RPBE//rev-vdW-DF2 run on elementary step cyclo[CH(CH2CH3)CH2CH2CH2CH2CH2]* → cyclo[C(CH2CH3)CH2CH2CH2CH2CH2]* + H* on the Mo(110) surface finished: energy of the transition state relative to the gas-phase reactant = 1.93 eV